Crystal, Symmetry, System, Method, Remark, Result
rhombohedral BiSb₃S₃, R-3m, ε_biax = -1% in the (0001) plane, rVV10, -, density of states N(E) averaged over approximately E_F ± 0.4 eV 0.117 states/eV per atom; energy relative to the unstrained structure 1.443 meV per atom; mean biaxial stress (tension positive) -0.855 GPa
monoclinic Sc₆Co₃AsP₂, C2, -, HSE06, -, density of states N(E) averaged over approximately E_F ± 0.4 eV 0.394 states/eV per atom
monoclinic HfZrCo₂B₆, C2/m, -, OFR2, -, density of states N(E) averaged over approximately E_F ± 0.4 eV 0.244 states/eV per atom
tetragonal Ba₃Bi₂O₇, I4/mmm, -, SCAN, -, density of states N(E) averaged over approximately E_F ± 0.4 eV 0.132 states/eV per atom
monoclinic Zr₂TiPtSe₈, P2/m, -, LDA, -, density of states N(E) averaged over approximately E_F ± 0.4 eV 0.266 states/eV per atom
monoclinic HfTaNb₂S₈, C2/m, -, vdW-DF-C09, -, density of states N(E) averaged over approximately E_F ± 0.4 eV 0.379 states/eV per atom
orthorhombic Co₃Ni₃GeSi₅, Pmm2, ε_biax = -1.5% in the (001) plane, PBEsol, -, density of states N(E) averaged over approximately E_F ± 0.4 eV 0.411 states/eV per atom; spin polarization around the Fermi energy -17.70 %; maximum local spin moment 0.462 Bohr magnetons; energy relative to the unstrained structure 6.120 meV per atom; mean biaxial stress (tension positive) -5.816 GPa
cubic PuB₁₂, Fm-3m, uniaxial strain ε = +2% along [001], HSE12s, -, density of states N(E) averaged over approximately E_F ± 0.4 eV 0.085 states/eV per atom; spin polarization around the Fermi energy 8.93 %; maximum local spin moment 4.483 Bohr magnetons
tetragonal WCoPt₂, I4/mmm, magnetic ordering: ferromagnetic, SOGGA11, "doubtful: the average over energy may be far from the value at the Fermi level itself, and can even change the other way", density of states N(E) averaged over approximately E_F ± 0.4 eV 1.081 states/eV per atom
monoclinic Si₅S₆, C2/m, uniaxial strain ε = +0.8% along [100], HSE06, -, density of states N(E) averaged over approximately E_F ± 0.4 eV 0.236 states/eV per atom
tetragonal Sb₂CrO₂S₃, I4/mmm, spin-restricted, rev-vdW-DF2, -, density of states N(E) averaged over approximately E_F ± 0.4 eV 0.839 states/eV per atom
tetragonal ScTi₅Fe₄Cu₂, I4/mmm, -, PBEsol, "doubtful: the average over energy may be far from the value at the Fermi level itself, and can even change the other way", density of states N(E) averaged over approximately E_F ± 0.4 eV 0.763 states/eV per atom
orthorhombic Y₂LuHf₃Ir₆, Immm, -, r2SCAN+SOC, -, density of states N(E) averaged over approximately E_F ± 0.4 eV 0.593 states/eV per atom
Mn13Fe3, Amm2, -2.4% biaxial strain in the (100) plane, r2SCAN, doubtful: it relaxed to a cell whose proportions differ from the given one's by over 8%, density of states N(E) averaged over approximately E_F ± 0.4 eV 0.738 states/eV per atom; spin polarization around the Fermi energy -50.69 %; maximum local spin moment 3.752 Bohr magnetons; energy relative to the unstrained structure 38.24 meV per atom; mean biaxial stress (tension positive) -8.149 GPa
Ta2CrGe3C6, P3m1, -, LDA, -, density of states N(E) averaged over approximately E_F ± 0.4 eV 0.393 states/eV per atom; spin polarization around the Fermi energy 19.70 %; maximum local spin moment 1.745 Bohr magnetons
orthorhombic ReW₂MoSe₈, Imm2, -, rev-vdW-DF2, -, density of states N(E) averaged over approximately E_F ± 0.4 eV 0.226 states/eV per atom
Pd2PSb2Cl, P21, -, r2SCAN, -, density of states N(E) averaged over approximately E_F ± 0.4 eV 0.274 states/eV per atom
Zr5Sn4, P63/mcm, -, PBEsol, -, density of states N(E) averaged over approximately E_F ± 0.4 eV 0.566 states/eV per atom
rhombohedral AgNi₈In₃, R3m, -, r2SCAN, -, density of states N(E) averaged over approximately E_F ± 0.4 eV 1.038 states/eV per atom
monoclinic Fe₄ZnGa, C2/m, "spin spiral, turn angle 120°", LDA, -, density of states N(E) averaged over approximately E_F ± 0.4 eV 1.095 states/eV per atom; maximum local spin moment 1.792 Bohr magnetons; energy referenced to the calculation started from parallel spins 122.4 meV per Fe atom
rhombohedral ordered Ge₂.₅Si₂.₅C₂, R3m, under 8 GPa, GFN1-xTB (tight binding), -, density of states N(E) averaged over approximately E_F ± 0.4 eV 0.183 states/eV per atom
Ti5Se6, R-3m, -, vdW-DF2, -, density of states N(E) averaged over approximately E_F ± 0.4 eV 1.084 states/eV per atom
monoclinic SnZn₇Se₄Te₄, Pm, -, rev-vdW-DF2, -, density of states N(E) averaged over approximately E_F ± 0.4 eV 0.213 states/eV per atom
tetragonal Y₂Al₃GaN₆, P4mm, under 5 GPa, PBEsol, -, density of states N(E) averaged over approximately E_F ± 0.4 eV 0.057 states/eV per atom
tetragonal Fe₂Pt₅Zn, I4/mmm, AFM stacking of FM (001) layers, HSE06, -, density of states N(E) averaged over approximately E_F ± 0.4 eV 0.374 states/eV per atom; maximum local spin moment 3.636 Bohr magnetons
orthorhombic Ta₃Nb₂Fe, Cmmm, magnetic ordering: ferromagnetic, HISS, -, density of states N(E) averaged over approximately E_F ± 0.4 eV 0.771 states/eV per atom; spin polarization around the Fermi energy 12.97 %; maximum local spin moment 2.928 Bohr magnetons
trigonal Hf₃TiS₄Se₄, P-3m1, ε_biax = +1.5% in the (0001) plane, LDA, -, density of states N(E) averaged over approximately E_F ± 0.4 eV 0.199 states/eV per atom
orthorhombic Mn₃Al₂B₂, Cmmm, AFM stacking of FM (001) layers, TASK, -, density of states N(E) averaged over approximately E_F ± 0.4 eV 0.379 states/eV per atom; maximum local spin moment 2.910 Bohr magnetons
CsLiHgF6, P-31c, -, r2SCAN, -, density of states N(E) averaged over approximately E_F ± 0.4 eV 0.602 states/eV per atom
trigonal ordered V₃Te₀.₅Se₀.₅, P3, under 3 GPa, SCAN, -, density of states N(E) averaged over approximately E_F ± 0.4 eV 0.586 states/eV per atom
trigonal Ti₆PdSn, P3, -, PBEsol, -, density of states N(E) averaged over approximately E_F ± 0.4 eV 1.148 states/eV per atom; total-energy difference E − E(ordered Pm-3) -22.36 meV per atom
tetragonal ordered PbTe₀.₅Se₀.₅, P4mm, -, PBEsol, -, density of states N(E) averaged over approximately E_F ± 0.4 eV 0.318 states/eV per atom